At the DFT-LDA level, Rb2PoCl6 (I4/m) (remark: doubtful: it includes the strain energy of another functional's geometry) shows a ΔH_f of -1.57 eV atom⁻¹.